{"formula": "BC2N", "sg": "Pmm2, no. 25", "xc": "DFT-r2SCAN", "electronic permittivity by r2SCAN": 5.58}
{"formula": "ZnKSb2", "sg": "P4/nmm, no. 129", "xc": "r²SCAN+rVV10", "volume [Å³/atom]": 29.9}
{"formula": "Au3Cu2Ag3S4", "sg": "R-3m, no. 166", "xc": "DD-r²SCANH with spin-orbit coupling", "excess of the least direct gap over the band gap by DD-r2SCANH [eV]": 0.04}
{"formula": "LaKSiS4", "sg": "P2_1, no. 4", "xc": "DFT-r2SCAN", "volume [Å³/atom]": 26.3}